{"formula": "monoclinic Sc2Cr17C2", "sg": "C2/m", "xc": "DFT (PBE)", "largest spin moment on one atom [μB]": 0.000}